Calculated properties

Q: What does DFT (r2SCAN) give for the (0001) surface of Sr3Al2NbO9 [P-3m1] (ending in half a plane of Al over SrO3)?
A: The vacuum work function is 4.55 eV.

Task: estimate the DFT (r2SCAN) result for a (01-12)-oriented surface of heazlewoodite (Ni3S2) (terminated by a half-occupied layer of Ni, with Ni and 2 S beneath).
Answer: vacuum work function 5.28 eV